r2SCAN + T-matrix run on 3C-silicon carbide, Pt dopant on a Si site, in the q = +2 charge state (remark: not checked against measurements; the defect's scattering is probably a little low; a weak resonance can come from the cell's size) finished: resonance frequency for phonon scattering = 3.4 THz